Simulation summary

## Fe2Co2N (P4/mmm)
DFT-PBE results
cell volume per atom: 10.6 A^3/atom